Simulation summary

| formula | space group | case | theory | remark | result |
|---|---|---|---|---|---|
| Co<sub>2</sub>Si | Fm-3m, #225 | under biaxial strain of -2% in the (001) plane | HSE06 | doubtful | E<sub>strain</sub> -298.7 meV atom⁻¹; mean in-plane stress (negative in compression) 2.901 GPa |
| BaRhO<sub>6</sub>I | P312, #149 | shear strain of +4.5% between the [11-20] and [0001] directions | MACE-MPA-0+D3(BJ) (machine-learned potential) | - | E<sub>strain</sub> 2.891 meV atom⁻¹; stress in shear 1.255 GPa |
| ZrO2 | P42/nmc | +2% uniaxial strain along [100] | PBEsol | - | E<sub>strain</sub> 3.028 meV atom⁻¹; axial stress under uniaxial loading (tensile positive) 4.535 GPa |
| CaCo<sub>2</sub>SiSb | I4mm, #107 | under biaxial strain of +2.4% in the (001) plane | MACE-MPA-0 (machine-learned potential) | - | E<sub>strain</sub> 7.771 meV atom⁻¹; mean in-plane stress (negative in compression) 2.974 GPa |
| CaPtAs<sub>2</sub>O<sub>8</sub> | C2/m, #12 | under biaxial strain of +2% in the (001) plane, other dimensions fixed | r2SCAN+SOC | - | E<sub>strain</sub> 6.045 meV atom⁻¹; mean in-plane stress (negative in compression) 3.617 GPa |
| HgTe | P3221 | +1.2% shear strain between [11-20] and [0001] | r2SCAN | - | E<sub>strain</sub> 0.221 meV atom⁻¹; stress in shear 0.179 GPa |
| cubic AlN | F-43m, #216 | under biaxial strain of +2% in the (001) plane | r2SCAN | - | E<sub>strain</sub> 7.104 meV atom⁻¹; mean in-plane stress (negative in compression) 5.513 GPa |
| CuPtF<sub>6</sub> | R-3, #148 | uniaxial strain ∥ [0001]: -1% | SevenNet-0 (machine-learned potential) | - | E<sub>strain</sub> 0.138 meV atom⁻¹; axial stress under uniaxial loading (tensile positive) -0.340 GPa |
| half-Heusler YPtSb | - | uniaxial strain ∥ [111]: -1.5% | r2SCAN | - | E<sub>strain</sub> 2.369 meV atom⁻¹; axial stress under uniaxial loading (tensile positive) -2.140 GPa |
| MgZn<sub>3</sub>Se<sub>3</sub>Te | Amm2, #38 | under biaxial strain of +3% in the (001) plane | PET-OMAD-S (machine-learned potential) | - | E<sub>strain</sub> 7.790 meV atom⁻¹; mean in-plane stress (negative in compression) 1.654 GPa |
| CdHgSe<sub>2</sub> | Cm, #8 | under biaxial strain of +1.5% in the (001) plane, other dimensions fixed | PBEsol | - | E<sub>strain</sub> 4.294 meV atom⁻¹; mean in-plane stress (negative in compression) 1.561 GPa |
| ferroelectric LiNbO<sub>3</sub> | R3c, #161 | uniaxial ε_[0001] = +2.4%, ε<sub>⊥</sub> = 0 | PBEsol | - | E<sub>strain</sub> 4.277 meV atom⁻¹; axial stress under uniaxial loading (tensile positive) 5.340 GPa |